DFT-HSE06 predicts that Mn3Sn in P63/mmc (at 2 GPa) has a total magnetic moment per atom of 2.6 μ_B/atom.
mTASK predicts that TiTe3Se in Ama2 (on the lattice of HfTe3Se) has a density of states within about 0.2 eV of the Fermi energy of 0.110 states/eV per atom.
DFT-PBEsol predicts that Fe3Pd2Ni in Imma, #74 has a bulk modulus B of 202 GPa.
rev-vdW-DF2 predicts that NbMo2S3Se3 in P3m1, #156 (uniaxially strained by -1% along [1-100]) has a cell volume per atom of 19 Å³ per atom.
DFT (LDA) gives NiCu in P3m1 a density of states within about 0.2 eV of the Fermi energy of 1.130 states/eV per atom, a mean magnitude of the group velocity on the Fermi surface of 2.501 10⁵ m/s, a spin polarization around the Fermi energy of -56.32 % and a maximum atom-resolved spin moment of 0.398 Bohr magnetons.
EAM (force field) gives FePd2 in Pnma, #62 a bulk modulus B of 193 GPa.
DFT-PBEsol gives Na3CrCl6 in P-31c, #163 a frequency of the lowest Γ-point optical mode (negative values denote imaginary frequencies) of 37.05 cm-1.
PBEsol+D3(BJ) predicts that KCdCO3H in P-6m2, #187 has a cell volume per atom of 13 Å³ per atom.
DFT-r2SCAN gives Pb6S2SeTe3 in C2/m, #12 (biaxially strained by -0.75% in the (001) plane) a cell length a of 7.648 Å, a unit-cell edge length b of 13.24 Å, a lattice parameter c of 7.740 Å, a crystal density of 7.939 g cm⁻³, a mean NN distance of 3.073 Å and a minimum first-shell coordination distance d_min of Pb of 3.020 Å.
DFT-PBEsol predicts that YWO4 in Cmmm (-1.5% biaxial strain in the (010) plane) has a cell volume per atom of 13 Å³ per atom.
DFT-PBEsol predicts that alpha-TeO2 in P41212 (+3% biaxial strain in the (001) plane) has a photon energy at which the absorption coefficient reaches 10 μm⁻¹ of 3.031 eV, a reflectivity R(λ = 589 nm) of 22.04 %, a refractive index at a wavelength of 589 nm of 2.770 and an imaginary part of the refractive index at 589 nm of 0.000. Experiment gives unstrained TeO2 (P41212) a refractive index of 2.35.
PBEsol+DMFT gives Co3Pd2Ge3 in P3m1 a max. long-lived d moment (PM state) of 0.682 Bohr magnetons, a largest instantaneous d-shell moment m_inst of 1.550 Bohr magnetons and an effective mass enhancement of 1.991.
optB88-vdW predicts that PbTiH4 in R-3m has a density of states within about 0.2 eV of the Fermi energy of 0.354 states/eV per atom.
GFN1-xTB (tight binding) predicts that AlB4P3As2 in R3m, #160 has a frequency of the lowest Γ-point optical mode (negative values denote imaginary frequencies) of 50.79 cm-1.
rev-vdW-DF2 predicts that NbSn2S2Se4 in P3m1 (+2.4% biaxial strain in the (0001) plane, other dimensions held) has a density of states within about 0.2 eV of the Fermi energy of 0.488 states/eV per atom, a strain energy of 11.71 meV per atom and a half-trace of the in-plane stress tensor (compression negative) of 3.335 GPa.
DFT-r2SCAN predicts that Cu2NiAl3 in P4/mmm has a formation energy from the elements of -0.4 eV per atom.